When atomic N adsorbed on a free sheet of graphene (coverage 0.77 per nm²) is calculated with r2SCAN+rVV10, the shortest interfacial N-C bond, adsorbate N to substrate C is 1.46 angstrom.